1. Ho2Re3Si5 [P4/mnc]: DFT (r2SCAN) mean net atomic charge of Ho from Bader analysis 1.60 e, mean net atomic charge of Re from Bader analysis -0.84 e, mean net atomic charge of Si from Bader analysis -0.14 e
2. LaRhPtGe2 [P4/nmm]: DFT (r2SCAN) mean net atomic charge of La from Bader analysis 1.64 e, mean net atomic charge of Rh from Bader analysis -0.65 e, mean net atomic charge of Pt from Bader analysis -1.32 e, mean net atomic charge of Ge from Bader analysis 0.17 e
3. LiMnInI4 [P21/m]: r2SCAN+U+rVV10 mean net atomic charge of Li from Bader analysis 0.90 e, mean net atomic charge of Mn from Bader analysis 1.16 e, mean net atomic charge of In from Bader analysis 0.68 e, mean net atomic charge of I from Bader analysis -0.68 e
4. NaAg2LuF8 [I422]: DFT (r2SCAN) mean net atomic charge of Na from Bader analysis 0.92 e, mean net atomic charge of Ag from Bader analysis 1.27 e, mean net atomic charge of Lu from Bader analysis 2.39 e, mean net atomic charge of F from Bader analysis -0.73 e
5. monoclinic LaPt2Ge2 [P21/c]: DFT (r2SCAN) mean net atomic charge of La from Bader analysis 1.66 e, mean net atomic charge of Pt from Bader analysis -1.10 e, mean net atomic charge of Ge from Bader analysis 0.27 e
6. La2Rh5GaB2 [P4/mbm]: DFT (r2SCAN) mean net atomic charge of La from Bader analysis 1.42 e, mean net atomic charge of Rh from Bader analysis -0.52 e, mean net atomic charge of Ga from Bader analysis 0.18 e, mean net atomic charge of B from Bader analysis -0.20 e
7. YRhZn [Cmcm]: DFT (r2SCAN) mean net atomic charge of Y from Bader analysis 1.62 e, mean net atomic charge of Rh from Bader analysis -1.51 e, mean net atomic charge of Zn from Bader analysis -0.11 e
8. LaNiCuSi2 [I-4m2]: DFT (r2SCAN) mean net atomic charge of La from Bader analysis 1.52 e, mean net atomic charge of Ni from Bader analysis -0.46 e, mean net atomic charge of Cu from Bader analysis -0.31 e, mean net atomic charge of Si from Bader analysis -0.37 e
9. TlCu2O2 [Imma]: r2SCAN+U mean net atomic charge of Tl from Bader analysis 0.65 e, mean net atomic charge of Cu from Bader analysis 0.81 e, mean net atomic charge of O from Bader analysis -1.13 e
10. Hf2Ir3Al [P63/mmc]: DFT (r2SCAN) mean net atomic charge of Hf from Bader analysis 1.73 e, mean net atomic charge of Ir from Bader analysis -1.84 e, mean net atomic charge of Al from Bader analysis 2.07 e
11. C10H8CdCl4N2 [P21/c]: r2SCAN+rVV10 mean net atomic charge of N from Bader analysis -1.33 e, mean net atomic charge of H from Bader analysis 0.11 e, mean net atomic charge of Cd from Bader analysis 1.23 e, mean net atomic charge of C from Bader analysis 0.23 e, mean net atomic charge of Cl from Bader analysis -0.45 e
12. Zr2NbIr9 [P4/mmm]: DFT (r2SCAN) mean net atomic charge of Zr from Bader analysis 1.86 e, mean net atomic charge of Nb from Bader analysis 1.67 e, mean net atomic charge of Ir from Bader analysis -0.60 e
13. TmMoO4Br [P-1]: DFT (r2SCAN) mean net atomic charge of Tm from Bader analysis 2.26 e, mean net atomic charge of Mo from Bader analysis 2.78 e, mean net atomic charge of O from Bader analysis -1.08 e, mean net atomic charge of Br from Bader analysis -0.70 e
14. YCuGa2Al [I-4m2]: DFT (r2SCAN) mean net atomic charge of Y from Bader analysis 1.65 e, mean net atomic charge of Cu from Bader analysis -0.49 e, mean net atomic charge of Ga from Bader analysis -1.31 e, mean net atomic charge of Al from Bader analysis 1.46 e
15. KNH2 [P21/m]: r2SCAN+rVV10 mean net atomic charge of K from Bader analysis 0.82 e, mean net atomic charge of N from Bader analysis -1.34 e, mean net atomic charge of H from Bader analysis 0.26 e
16. YMoO4 [C2/c]: r2SCAN+U mean net atomic charge of Y from Bader analysis 2.30 e, mean net atomic charge of Mo from Bader analysis 2.60 e, mean net atomic charge of O from Bader analysis -1.23 e
17. Sr6PtAg2N [P21/c]: DFT (r2SCAN) mean net atomic charge of Sr from Bader analysis 1.26 e, mean net atomic charge of Pt from Bader analysis -2.00 e, mean net atomic charge of Ag from Bader analysis -1.76 e, mean net atomic charge of N from Bader analysis -2.06 e
18. InTaF6 [Fm-3m]: DFT (r2SCAN) mean net atomic charge of In from Bader analysis 1.01 e, mean net atomic charge of Ta from Bader analysis 3.29 e, mean net atomic charge of F from Bader analysis -0.72 e
19. Cs2Hg3F8 [C2/m]: DFT (r2SCAN) mean net atomic charge of Cs from Bader analysis 0.94 e, mean net atomic charge of Hg from Bader analysis 1.30 e, mean net atomic charge of F from Bader analysis -0.72 e
20. RbK2TbV2O8 [P-3m1]: DFT (r2SCAN) mean net atomic charge of Rb from Bader analysis 0.89 e, mean net atomic charge of K from Bader analysis 0.86 e, mean net atomic charge of Tb from Bader analysis 2.24 e, mean net atomic charge of V from Bader analysis 2.24 e, mean net atomic charge of O from Bader analysis -1.17 e
21. La5IrGa2 [Pbam]: DFT (r2SCAN) mean net atomic charge of La from Bader analysis 1.13 e, mean net atomic charge of Ir from Bader analysis -2.20 e, mean net atomic charge of Ga from Bader analysis -1.72 e
22. Mg3In4Al [I4/mmm]: DFT (r2SCAN) mean net atomic charge of Mg from Bader analysis 1.44 e, mean net atomic charge of In from Bader analysis -1.05 e, mean net atomic charge of Al from Bader analysis -0.12 e
23. Cs2AgPuI6 [C2/m]: r2SCAN+U mean net atomic charge of Cs from Bader analysis 0.87 e, mean net atomic charge of Ag from Bader analysis 0.37 e, mean net atomic charge of Pu from Bader analysis 1.76 e, mean net atomic charge of I from Bader analysis -0.64 e
24. C16H11Cl4CsO6 [P-1]: r2SCAN+rVV10 mean net atomic charge of Cs from Bader analysis 0.92 e, mean net atomic charge of H from Bader analysis 0.13 e, mean net atomic charge of C from Bader analysis 0.38 e, mean net atomic charge of O from Bader analysis -1.23 e, mean net atomic charge of Cl from Bader analysis -0.25 e